DFT results

PBE+U gives Na5VF9 (space group Pmc21) a maximum atom-resolved spin moment of 0.980 Bohr magnetons.
GGA-PBE gives orthorhombic CsCu2Br3 (space group Cmcm) (-2.4% biaxial strain in the (001) plane) (remark: without LO-TO splitting) a top zone-centre optical mode of 199 cm-1.
DFT-LDA gives trigonal MoSeTe (space group P-3m1) (+1.2% biaxial strain in the (0001) plane) a computed smallest direct gap of 1.126 eV.
GGA-PBE predicts that monoclinic NiFe (space group Cm) (+2% biaxial strain in the (001) plane) has a computed band-gap energy of 0.00 eV.